First-principles data

BaCuAsF (space group P4/nmm) was studied in r²SCAN, where its spectral extent of optical hyperbolicity equals 1.13 eV and its average interband ε₂ between 800 and 2500 nm equals 0.62.
Within r²SCAN, Ce2GdRu2 intermetallic (space group No. 15) is found to have a cerium 5d occupation number per atom of 2.5, a mean energy of the filled cerium 5d states measured from the Fermi level of -2.38 eV, a cerium 4f occupation number per atom of 1.1, a mean energy of the filled cerium 4f states measured from the Fermi level of -1.51 eV, a gadolinium 5d occupation number per atom of 1.9 and a mean energy of the filled gadolinium 5d states measured from the Fermi level of -1.80 eV.